## MgO, P_O, +1 charge state, S = 1, nearly D3d
DD-PBE0 on HSE06 geometries results
summed spin population Σρ(Mg): 0.25 electrons
summed spin population Σρ(O): 0.55 electrons
summed spin population Σρ(P): 1.20 electrons